We ran optB88-vdW//rev-vdW-DF2 on the reaction dmap* → CH3N(CH3)CH2C(CH3)O* + H* on Cu(111) (dmap: 1-dimethylamino-2-propoxide) (remark: not checked against measurements) and found that its reaction energy (each species adsorbed separately) is 0.74 eV. We ran rev-vdW-DF2 on the reaction CH3CO* → CH3C* + O* on Ru(0001) and found that its C-O distance in the transition state (breaking bond) is 1.84 Å, its magnitude of the transition state's imaginary frequency (rigid slab) is 519 cm-1, its net Bader charge on the adsorbate in the transition state is -0.86 e and its zero-point correction to the forward barrier is -0.06 eV. When an ordered monolayer of the sulfonic acid C4H10O3S (R-SO3H → RSO3* + H*, R = butyl, H* on a surface anion) on bare m-HfO2(001) surface is calculated with r2SCAN+rVV10 on rev-vdW-DF2 geometries (remark: this kind of calculation missed its lab check; at one density or more, includes a rearrangement of the surface), the packing density with the lowest energy per molecule (out of 2.53 and 3.79) is 2.53 molecules/nm². When the reaction Mo(CH2CHCH2)Cp(CO)* → MoCp(CO)* + CH2CHCH2* on Mo(110) is calculated with harmonic transition-state theory on RPBE//rev-vdW-DF2, the log10 of the forward rate constant in s⁻¹ (200 °C) is 11.1, the log10 of the forward rate constant in s⁻¹ (300 °C) is 11.5 and the log10 of the forward rate constant in s⁻¹ (400 °C) is 11.8. We ran CCSD(T)//PBE0-D3(BJ) on the gas-phase reaction MoCl4(NMe2) → MoCl3(NMe2) + Cl and found that its bond dissociation enthalpy at 298 K is 225.5 kJ/mol. When Ti_1 on clean TiN(100) is calculated with transition-state theory on r2SCAN+rVV10 (remark: this method missed its lab check on barriers; the program warned about an electronic state), the rate per path of hopping in the easiest direction (25 °C) is 700000 s⁻¹, the rate per path of hopping in the easiest direction (100 °C) is 1.4e+07 s⁻¹, the rate per path of hopping in the easiest direction (250 °C) is 4.2e+08 s⁻¹ and the rate per path of hopping in the easiest direction (400 °C) is 2.8e+09 s⁻¹. When the reaction RuO4 → RuO3* + O* (dissociative adsorption) on clean W(110) (1.13 nm² surface cell) is calculated with rev-vdW-DF2//r2SCAN+rVV10 (remark: r2SCAN+rVV10 missed its lab check on barriers; a higher saddle may lie on the way; a lower path may exist; a structure isn't fully relaxed; other bonds change too; the path was followed in a higher electronic state; the saddle covers only a later part of the step), the transition-state energy (relative to the separated reactants) is -7.78 eV and the reverse barrier is 0.92 eV. When oxygen-vacancy–nitrogen complex near the interface of an amorphous HfO2 film on amorphous In2O3 (d_int = 2.4 Å (in a-In2O3, from interface #1)) is calculated with r²SCAN (remark: one site in one model; a lower structure may be missing; includes a wider rearrangement of the stack; not checked against measurements), the binding energy (positive if bound) relative to a free N atom (charge +2 before and after) is 1.79 eV, the binding energy (positive if bound) relative to a free N atom (Fermi level at the VBM of amorphous In2O3) is 3.89 eV, the binding energy (positive if bound) relative to a free N atom (Fermi level at mid-gap of amorphous In2O3) is 2.76 eV and the binding energy (positive if bound) relative to a free N atom (Fermi level at the CBM of amorphous In2O3) is 1.79 eV.